Computed values

Compound	Symmetry	System	Method	Remark	Result
InGaZnO4	P2/m, No. 10	Li_Zn–Al_Ga, host with row-type Ga–Zn order, defect in charge state q = -1	r2SCAN	such values missed their lab check	initial-state O 1s binding-energy shift from the perfect crystal (one atom 3.3 Å from the defect's centre, the lower in value of 2 sorts there) -0.79 eV; initial-state O 1s binding-energy shift from the perfect crystal (one atom 3.3 Å from the defect's centre, the higher in value of 2 sorts there) -0.57 eV
GSF configuration at 50% of the 1/6[11-2] slip vector on (111) in a chemically disordered fcc Cu0.5Au0.5 alloy	-	segregation-free	r2SCAN	rough	expansion normal to the fault 0.06 Å
a free-standing (100) film of 4 cation layers cut from β (C2/m) Ga2O3	-	indexed on a 12.2 × 3.0 × 5.8 Å cell, bare	r2SCAN+rVV10	not checked against measurements	surface energy (mean of both faces) 0.88 J/m2; energy relative to the bulk β (C2/m) phase 243.5 meV per cation; magnitude of the difference between its faces' vacuum levels 0.01 eV
indium zinc oxide (amorphous, 1 In per 3 Zn)	-	O atom (bonded to 1 In and 3 Zn; 2.65 Å from the defect) at an O vacancy (charge 0; the missing O was bonded to 2 In and 2 Zn; nearest metals In at 1.4 Å, Zn at 2.1 Å, In at 2.7 Å, Zn at 3.2 Å and Zn at 3.3 Å)	HSE06 on r2SCAN geometries	such values missed their lab check; a learned potential made the glass; includes a lasting rearrangement of the glass	quadrupole coupling C_Q of ¹⁷O 1.44 MHz
the gas-phase reaction LaCp3(PMe3) → LaCp3 + PMe3	-	-	PBE0-D3(BJ)	-	La-P distance to the leaving ligand in the reactant 3.067 Å; total Wiberg-Mayer bond order to the leaving ligand 0.45; relaxed force constant of the bond that breaks 56 N/m; Bader charge on the leaving ligand in the reactant 0.09 e; electronic dissociation energy to unrelaxed fragments 103 kJ/mol
amorphous InGaZnO_x (In/Ga/Zn molar ratio 1/1/4)	-	In atom (neighbours O at 2.06, 2.06, 2.07, 2.08 and 2.58 Å; nearest metal Zn at 3.00 Å; 3.68 Å from the defect) at an O vacancy holding two H (charge +1; as two H on metals; the missing O was bonded to 1 In and 3 Zn; nearest metals Zn at 1.8 Å, Zn at 1.9 Å, Zn at 2.1 Å, In at 2.6 Å and Ga at 3.2 Å)	LAK on r2SCAN geometries	a learned potential made the glass; the isotropic part lacks core polarization; this form is never the stable one in HSE06	isotropic ¹¹⁵In hyperfine coupling -32.4 MHz; principal ¹¹⁵In hyperfine value (smallest in size) -30.0 MHz; principal ¹¹⁵In hyperfine value (middle in size) -33.3 MHz; principal ¹¹⁵In hyperfine value (largest in size) -34.1 MHz
monoclinic (P21/c) HfO2 with Y on 6.25% of the cation sites and compensating vacancies on 1.56% of the O sites	-	clamped to the polar phase's (001) plane at -1% biaxial strain, in its own lowest orientation, one quasi-random Hf30Y2O63 cell	r2SCAN+rVV10	-	effective coordination number of Y 6.3; mean bond length of Y 2.225 Å; effective coordination number of Hf 6.6; mean bond length of Hf 2.115 Å; effective coordination number of O 3.4; mean bond length of O 2.120 Å
hydroxylated α-Al2O3(0001), with 15.3 bridging OH per nm²	-	reaction O-H* + O-AlMe(OiPr)* → (O)2Al(OiPr)* + CH4 (later ligand exchange; following O-H* + AlMe2(OiPr) → O-AlMe(OiPr)* + CH4; the grafted Al is bonded to one O and one OH of the surface), 1.37 nm² cell	ωB97M-V//r2SCAN+rVV10	r2SCAN+rVV10 missed its lab check on barriers	activation barrier 1.15 eV; reverse barrier (from the adsorbed products) 1.87 eV
short-circuited SrRuO3/PbTiO3/SrRuO3 (001) capacitor with a tetragonal P4mm film and RuO2-terminated electrodes	-	17 cation planes thick, ending in PbO, at -3% biaxial strain, cubic perovskite SrRuO3 strained to fit the film, abrupt single-domain model, at the interface that the polarization points toward	r2SCAN+rVV10	not checked against measurements	areal density of contacts from the film's O to the electrode's Ru 7.1 per nm²; shortest length of contacts from the film's O to the electrode's Ru 2.36 Å; mean length of contacts from the film's O to the electrode's Ru 2.36 Å; areal density of contacts from the film's Pb to the electrode's O 28.3 per nm²; shortest length of contacts from the film's Pb to the electrode's O 2.49 Å; mean length of contacts from the film's Pb to the electrode's O 2.49 Å
amorphous InGaZnO_x (In/Ga/Zn molar ratio 1/1/2)	-	O vacancy (charge +1; the missing O was bonded to 1 In, 1 Ga and 1 Zn; nearest metals Ga at 1.6 Å, In at 2.0 Å, Zn at 2.4 Å, Zn at 3.2 Å and Zn at 3.3 Å)	r2SCAN	not checked against measurements; a learned potential made the glass; this form is never the stable one in HSE06	standard deviation of the whole ESR pattern from In, Ga and H hyperfine splittings 102.5 mT; standard deviation of the whole ESR pattern from In, Ga and H hyperfine splittings (without the nucleus that adds most) 69.2 mT; participation ratio of the spin (as a share of a cell of about 160 atoms) 0.042
ullmannite-type PdSbS	P213	r2SCAN structure	LAK + Boltzmann transport with a constant relaxation time	the same calculation in r2SCAN missed its lab check on Hall coefficients for a constant mean free path; the mean Hall coefficient's sign depends on the scattering that is assumed	ordinary weak-field Hall coefficient at 295 K (negative if electron-like) -9.90 ×10⁻¹⁰ m³/C
[TiO(C2H3O2)(OH)3(H2O)]2− in water	-	octahedral, singlet, ligand bound by 1 carboxyl O; ligand, in any protonation state: acetate	B3LYP-D4/C-PCM with 12 explicit outer waters	-	mean bond length from Ti to the ligand's carboxyl O 2.533 Å; mean bond length from Ti to oxo 1.711 Å; mean bond length from Ti to hydroxide 1.943 Å; mean bond length from Ti to water 2.265 Å; number of hydrogen bonds donated to the outer waters 2; number of hydrogen bonds accepted from the outer waters 8
bare wurtzite ZnO(10-10) surface	-	Cl atom (in Cl3Hf; bonded to Hf, and to Zn of the surface; one of 2 alike) of the adsorbed product of the step HfCl4 → HfCl3* + Cl*, surface coverage 0.75 nm⁻²	r2SCAN ΔSCF on r2SCAN+rVV10 geometries	its lab check passed, but had no case like this; the product may have lower forms	core-level Cl 2p3/2 binding energy (from the vacuum level of the adsorbate-free surface, calibrated to one measured line) 204.54 eV
α-cristobalite SiO2(101) with 4.9 single silanols per nm²	-	etch step (*O)Si(CH3)3 + HF(g) + NH3(g) → *OH + NH3(g) + SiF(CH3)3(g) (HF breaking the last Si-O back bond, with NH3 as the proton's relay), 1.63 nm² cell	HSE06-D3(BJ)//r2SCAN+rVV10	other bonds change too	computed gap of the thin slab with its surface states (after the step, with any gaseous product gone) 7.56 eV; highest occupied level of the slab (after the step, with any gaseous product gone, relative to vacuum) -8.88 eV; lowest unoccupied level of the slab (after the step, with any gaseous product gone, relative to vacuum) -1.33 eV
wurtzite-structure Al0.75Sc0.25N with 12.5% of its cation sites occupied by In	-	stress-free, single Al30Sc12In6N48 special quasirandom structure, lowest-barrier path found without constraints for polarization reversal in 48 formula units	r2SCAN+rVV10	not checked against measurements	switching barrier 80.5 meV per formula unit
gas-phase reaction SeCl(SH) → SeCl + SH	-	-	ωB97M-V//PBE0-D3(BJ)	not checked against measurements	bond dissociation enthalpy at 298 K 233.2 kJ/mol; Gibbs energy of reaction at 298 K and 1 bar 195 kJ/mol; Gibbs energy of reaction at 500 K and 1 bar 168 kJ/mol; Gibbs energy of reaction at 700 K and 1 bar 142 kJ/mol
perovskite-type SrSnO3	-	(111) film at 0% biaxial strain, space group Pnma, pseudocubic axes a ≤ b ≤ c	r2SCAN+rVV10	not checked against measurements	lattice constant a 4.035 Å; lattice constant b 4.039 Å; lattice constant c 4.039 Å; volume per formula unit 65.83 Å³; mean bond angle at the anions that join octahedra 158.0 degrees
gas-phase electron-impact dissociative ionization e + As2H4 → AsH2⁺ + AsH2 + 2e	-	parent molecule: diarsane	ωB97M-V//ωB97X-D3(BJ)	-	thermochemical threshold energy at 0 K 11.28 eV
porous organosilicate glass (SiCOH) with two methyl groups to three Si (modelled as Si27C18O45H54)	-	reaction Si-O + H2 → Si-H + H-O of one molecule with one Si-O bond, at one 1.64 Å bond picked for a low transition state and for a low product, with the attacked Si bonded to 3 O and 1 C, and the leaving O to 2 Si at an angle of 128° to the bond	PBE0-D3(BJ) on r2SCAN+rVV10 geometries	barely checked against measurements; the glass is a bond-switching model; probably about 0.2 eV too low, to judge by coupled cluster on molecules	transition-state energy (relative to the free gas and the empty glass) 2.45 eV; activation barrier (from the molecule's lowest state beside the bond) 2.40 eV
hydroxylated bixbyite In2O3(111), with 3.4 bridging OH per nm²	-	band of the O-H stretch of OH bonded to three In (one mode per cell) at the reacting site before the step O-H* + MoO2Cl2 → O-MoO2Cl* + HCl, 1.8 nm² cell	r2SCAN+rVV10	-	mean length of the stretching bonds 0.964 Å; Cartesian force constant between the bond's two atoms (along the bond) 49.5 eV/Å²
indium gallium oxide (amorphous, 1 In per 2 Ga)	-	Ga atom (bonded to 4 O at 1.81 to 1.89 Å), quenched, defect-free, sample ID 1	LAK on r2SCAN geometries	such values missed their lab check; a learned potential made the glass	quadrupole coupling C_Q of ⁷¹Ga -15.6 MHz
solid Au(C11H20N2)(Me) (C11H20N2 has SMILES CC(C)(C)n1[c-][n+](C(C)(C)C)cc1)	-	molecular crystal in the P21/c structure, primitive cell of 8 formula units	r2SCAN+rVV10//rev-vdW-DF2	the same calculation in rev-vdW-DF2 missed its lab check on differences between like compounds	static sublimation energy (no vibrations) 123.3 kJ/mol; sublimation enthalpy at 298 K (estimated as the static energy minus 2RT) 118.3 kJ/mol
bare RuAl(110)	-	Al atom (bonded to 2 C, and to 2 Ru of the surface) of intact adsorbed AlHMe2, coverage 1.00 per nm²	PBEsol ΔSCF on r2SCAN+rVV10 geometries	its lab check passed, but had no case like this; partly dissociated, with a bond stretched by over 18%; at best metastable, as a reacted form is lower	core-level Al 2p3/2 binding-energy shift (relative to the substrate's own line) 0.16 eV
fluorinated monoclinic HfO2(-111), with 18.3 F per nm²	-	one impact of a neutral 50 eV Ar atom, incident along the normal, aimed at a point 0.1 Å from the middle of the widest gap between the top atoms, on a line that passes 1.73 Å from F 1.0 Å above the top and 1.85 Å from F 0.3 Å above the top, slab at 0 K	RPBE on r2SCAN geometries	not checked against measurements; a longer run might end differently; one trajectory, not a mean; too near zero to tell its sign	lasting energy change (of the relaxed slab and whatever left it, at rest, over the untouched slab and the free projectile) -0.02 eV
fcc Ag Σ3 (22-1)/(001) [1-10] asymmetric tilt grain boundary	-	-	r2SCAN	-	radius of the largest interstitial hole, to the nearest nucleus 2.18 Å
OH adsorbed on Mo(110) precovered with 2.7 CH2CHCH2 per nm²	-	1.12 nm² cell	RPBE//rev-vdW-DF2	the same calculation in rev-vdW-DF2 missed its lab check on clean surfaces	formation energy (against H2O(g) and H2(g)) -0.68 eV; change in adsorption energy from the clean surface (positive if weaker) 0.20 eV
180° DW on (11-20) in wurtzite-type Al0.833Yb0.167N	-	armchair polarity-inversion boundary, single sample of random alloy occupancy over 240 sites	HSE06 on r2SCAN+rVV10 geometries	not checked against measurements	wall energy 252 mJ/m²; mean barrier for the wall to move one step, held flat 250 mJ/m²
amorphous InGaZnO_x (In/Ga/Zn molar ratio 3/1/2)	-	O atom (bonded to 3 In and 1 Zn; 3.42 Å from the defect) at an O vacancy (charge 0; the missing O was bonded to 2 In, 1 Ga and 1 Zn; nearest metals In at 1.5 Å, In at 1.7 Å, Ga at 2.3 Å, Zn at 2.9 Å and Ga at 3.4 Å)	r2SCAN	not checked against measurements; a learned potential made the glass; includes a lasting rearrangement of the glass; with the core hole its sign may differ	initial-state O 1s binding-energy shift (relative to its element's mean in the defect-free film) -0.16 eV; initial-state O 1s binding-energy shift (relative to the same atom without the defect) -0.04 eV
PdTl2	I4/mcm, No. 140	cell and coordinates from the r²SCAN meta-GGA	LAK	-	product ρλ of resistivity and mean free path (constant mean free path, along a) 14.2 ×10⁻¹⁶ Ω m²; product ρλ of resistivity and mean free path (constant mean free path, along c) 17.8 ×10⁻¹⁶ Ω m²; product ρλ of resistivity and mean free path (constant mean free path, from the conductivity's mean over directions) 15.2 ×10⁻¹⁶ Ω m²
the gas-phase reaction BH2(OSiMe3) → BH2 + OSiMe3	-	-	PBE0-D3(BJ)	not checked against measurements	bond dissociation enthalpy at 298 K 620.1 kJ/mol; reaction entropy at 298 K and 1 bar 163 J/(mol K)
bare W(110) surface	-	C atom (bonded to H and 2 C, and to W of the surface; one of 3 alike) of intact adsorbed aniline, surface coverage 0.88 nm⁻²	r2SCAN ΔSCF on r2SCAN+rVV10 geometries	its lab check passed, but had no case like this	core-level C 1s binding energy (from the Fermi level, calibrated to one measured line) 284.18 eV
gas-phase reaction SiF3(dmae) → SiF3 + dmae	-	dmae: 2-dimethylaminoethoxo	ωB97M-V//PBE0-D3(BJ)	not checked against measurements	bond dissociation enthalpy at 298 K 550.3 kJ/mol; Gibbs energy of reaction at 298 K and 1 bar 486 kJ/mol; Gibbs energy of reaction at 500 K and 1 bar 441 kJ/mol; Gibbs energy of reaction at 700 K and 1 bar 398 kJ/mol